Calculated properties

HSE06 hybrid DFT run on baddeleyite-type hafnia, O-site As (As_O), on the O site with 3 Hf neighbours at a mean 2.08 Å, net spin 0 μB at charge +5 and 1 μB at charge +4, in a metastable form at charge +4 (remark: it has rearranged away from the named sites; one charge is never the lowest (negative U)) finished: (4+/5+) defect level above the top of the valence band = 2.78 eV, (4+/5+) defect level below the bottom of the conduction band = 2.94 eV